When W7N [C2/m] is calculated with DFT (r2SCAN), the net spin moment is 0.00 μ_B/atom.

We ran r2SCAN+rVV10 on HgGaAlSiAs4 [P-421m] and found that its net spin moment is 0.00 μ_B/atom.

We ran r2SCAN+rVV10 on Mo3Te2Se4 [No. 15] and found that its net spin moment is 0.00 μ_B/atom.

When NaSnF3 [No. 62] is calculated with DFT (r2SCAN), the net spin moment is 0.00 μ_B/atom.